CuCo2Y5 (I4/mcm, No. 140) / DFT (r2SCAN) / electronic density of states at the Fermi level N(E_F): 0.87 per eV per atom
CuCaSrF6 (C2/c, No. 15) / r2SCAN+U / average partial charge on strontium by Bader partitioning: 1.75 e / average partial charge on calcium by Bader partitioning: 1.67 e / average partial charge on copper by Bader partitioning: 1.45 e / average partial charge on fluorine by Bader partitioning: -0.81 e